According to r²SCAN, the (11-20) surface plane of ordered V₂In₀.₅Ga₀.₅C [P-6m2, no. 187] (7.4 Å film) has a surface energy of 2.5 J/m². At the HSE06 level, the (010) surface plane of R-Nb₂O₅ (5.7 Å film) shows a mean distance to the nearest neighbour of 1.825 Å, a distance between the film's outermost nuclei of 5.114 Å and a shortest distance between two atoms of 1.763 Å. At the PBEsol level, LiCd₂GaSe₂S₂ [Fmm2, no. 42] shows a longitudinal speed of sound in a polycrystal of 3.962 km/s, a transverse speed of sound in a polycrystal of 1.957 km/s and an elastic Debye temperature of 226.9 K. According to r²SCAN, a neutral vanadium vacancy (site 2 of 5) in V₁₁Fe [C2/m, no. 12] (24-atom cell) has a density of states within about 0.4 eV of the Fermi level of 1.275 states/eV per atom. According to PBEsol, Ti₇Cr₆ [R-3m, no. 166] has a volume of 14 Å³ per atom. According to r²SCAN, Sc₃Si₅ [P-62m, no. 189] has a lattice constant a of 6.305 Å, a lattice constant c of 3.891 Å, a density of 3.413 g/cm³, a mean distance to the nearest neighbour of 2.547 Å and a mean distance from Si to its 2 nearest neighbours of 2.396 Å. At the r²SCAN level, BiSbGa₂O₆ [Cm, no. 8] shows a mean electron mass of 0.43 electron masses. According to LDA, Mn substituting for vanadium (8-fold site) in V₅CAs₃ [P6₃/mcm, no. 193] (1 in 20) has a density of states within about 0.4 eV of the Fermi level of 0.895 states/eV per atom, a spin polarisation near the Fermi level of 1.26 %, a net spin moment of the cell of 3.006 μB and a largest spin moment on one atom of 2.264 μB. According to r2SCAN+SOC, CaPt3B [P-31m] has a density of states within about 0.4 eV of the Fermi level of 0.287 states/eV per atom. At the PBEsol level, the (010) surface of MgZn3SeTe3 [Cm] (10.7 Å film) shows a surface energy of 0.3 J/m². According to r²SCAN, Ga₅AlN₆ [Pmm2, no. 25] has a lattice constant a of 3.166 Å, a lattice constant b of 9.499 Å and a lattice constant c of 4.474 Å. At the r2SCAN+D3(BJ) level, CsSiTe₃ [Cc, no. 9] shows a calculated widest gap near the Fermi level of 1.677 eV and a calculated gap between filled and empty levels of 1.677 eV.